First-principles data

Nb2HgO6 [Pbcn, orthorhombic] by r²SCAN => mean atomic volume 12.8 Å3/atom
orthorhombic Mn2B by r²SCAN => −ΔE_rxn for N2 uptake 3.64 eV per molecule, N2 uptake by weight in the first reaction step 11.6 %
AgCuInGaS4 [I-4] by HSE => computed minimum direct band gap 1.60 eV
AlMn3As3 [C2221, orthorhombic] by r²SCAN+rVV10 => ΔE_f -0.44 eV per atom
RuFe3CaSrSi4 [P4/nmm, tetragonal] by r²SCAN => ρ_calc 4.95 g/cc, decomposition energy (negative if stable) 80 meV per atom, energy of cohesion 4.68 eV per atom, density of states at the Fermi level 0.38 per eV per atom
W2MoO7 [P1] by r²SCAN+U+rVV10 => ρ_calc 8.19 g/cc, decomposition energy (negative if stable) 33 meV per atom
NiPd2Zn [P4/mmm], (101) surface by r²SCAN => E_surf 1.74 J m-2
Y3O4 [P21/c] by r²SCAN+rVV10 => ρ_calc 4.85 g/cc, decomposition energy (negative if stable) 51 meV per atom, energy of cohesion 7.17 eV per atom
VAu4Sb3 [Cmmm] by r²SCAN+rVV10 => mean atomic volume 21.2 Å3/atom
NbLa3S5 [C2/m, monoclinic] by r²SCAN+rVV10 (remark: the magnetic order is undecided) => highest magnetic moment on any atom 0.35 μ_B, saturation magnetization 0.01 T, abs((N_↑ − N_↓)/(N_↑ + N_↓)) at E_F 12 %, energy change from FM to the most stable non-FM ordering -1 meV per magnetic atom
SnHf2O5 [P21/c, monoclinic] by r²SCAN+rVV10 => total magnetic moment per atom 0.00 Bohr magnetons per atom
Co9MnZrTm5Si2 [P63mc, hexagonal] by r²SCAN => mean atomic volume 15.2 Å3/atom